| Formula | System | Method | Remark | ΔBE(O 1s) relative to the O mean in the defect-free film [eV] |
|---|---|---|---|---|
| amorphous InGaZnO4 quenched at 270 K/ps | O atom (of a hydroxyl; neighbours Zn at 2.06 Å (which has 4 O), In at 2.11 Å (5 O), Zn at 2.26 Å (5 O); H at 0.978 Å; 0.98 Å from the defect) at interstitial H (charge +1; as a hydroxyl; nearest metals Zn at 2.2 Å, Ga at 2.4 Å, Zn at 2.6 Å, Zn at 2.7 Å and In at 2.7 Å) | r2SCAN ΔSCF | a learned potential made the glass; without the cell's charged background, about 0.2 eV higher per unit of positive charge | 1.24 |